First-principles data

* LiPO$_{2}$H$_{2}$ [C2/m]: PBE+D4 hole mass (harmonic mean over directions) 4.122 m_e
* Mg$_{2}$Zn$_{3}$Se$_{2}$Te$_{3}$ [R3m]: PBEsol+U hole mass (harmonic mean over directions) 0.302 m_e
* Mo$_{4}$S$_{3}$Se$_{4}$Te [Cm]: r²SCAN+D3(BJ) hole mass (harmonic mean over directions) 0.996 m_e
* BaNCTeCl [P2$_{1}$/m], (100) biaxial strain, ε = -1.2%: PBE (remark: doubtful) hole mass (harmonic mean over directions) 1.690 m_e